Calculated properties

| Crystal | Space group | Functional | Formation energy [eV/atom] |
|---|---|---|---|
| B1 Pt2 | No. 123 | DFT (PBEsol) | -0.11 |